* W-Fe-Pt compound WFe$_{2}$Pt [I$\bar{4}$m2]: r2SCAN+SOC magnetocrystalline anisotropy energy per unit volume 4.70 MJ/m³, magnetic anisotropy energy (MAE) 0.79 meV per magnetic atom, anisotropy field 14 T, dimensionless magnetic hardness (κ) 2.93, upper bound on (BH)_max 137 kJ/m³, spin magnetization 0.83 T